When WMoS3Te (space group P3m1) (cell parameters taken from WVS3Te) is calculated with r2SCAN+D3(BJ), the wavenumber of the lowest-lying optical phonon at the Brillouin zone centre (negative if imaginary) is 32.97 cm^-1.
We ran PET-OMat-S (machine-learned potential) on Ca2AuNi2 (space group Immm) and found that its wavenumber of the lowest-lying optical phonon at the Brillouin zone centre (negative if imaginary) is 81.00 cm^-1.
When Ti2Rh2Co3Ni (space group Fmmm) (ε_[001] = +1.2%, uniaxial) is calculated with PET-MAD-S 1.6 (machine-learned potential), the wavenumber of the lowest-lying optical phonon at the Brillouin zone centre (negative if imaginary) is 82.40 cm^-1.
When Zr2V3Ir (space group R-3m) is calculated with SevenNet-l3i5 (machine-learned potential), the wavenumber of the lowest-lying optical phonon at the Brillouin zone centre (negative if imaginary) is 63.12 cm^-1.
When BaSiP2O8 (space group C2/m) (at 3 gigapascals) is calculated with r2SCAN+D4, the wavenumber of the lowest-lying optical phonon at the Brillouin zone centre (negative if imaginary) is 94.63 cm^-1, the average high-frequency dielectric constant is 2.782 and the polarization-averaged long-wavelength refractive index is 1.668.
When Mg3PBr3 (space group Pm-3m) is calculated with r2SCAN, the wavenumber of the lowest-lying optical phonon at the Brillouin zone centre (negative if imaginary) is 65.47 cm^-1, the average high-frequency dielectric constant is 4.806, the polarization-averaged long-wavelength refractive index is 2.192 and the extraordinary minus ordinary refractive index is 0.000.
We ran r2SCAN on NaBaAgSnS4 (space group I-4) (at 3 gigapascals) and found that its wavenumber of the lowest-lying optical phonon at the Brillouin zone centre (negative if imaginary) is 33.58 cm^-1, its average high-frequency dielectric constant is 5.289, its polarization-averaged long-wavelength refractive index is 2.300 and its extraordinary minus ordinary refractive index is -0.115.
We ran MACE-MPA-0 (machine-learned potential) on SrSi4O9 (space group C2) and found that its wavenumber of the lowest-lying optical phonon at the Brillouin zone centre (negative if imaginary) is 70.30 cm^-1.